Simulation summary

gaseous SbMe2(NEtMe), name: (ethylmethylamido)dimethylantimony by ωB97X-D3(BJ) -> shortest distance from the central antimony atom to a ligand carbon atom 2.135 Å, longest Sb–C distance from the central atom to a ligand 2.145 Å, distance between the antimony and nitrogen atoms 2.025 Å, C–Sb–C angle 94 degrees, C-Sb-N bond angle (min.) 96 degrees, largest ∠C–Sb–N 100 degrees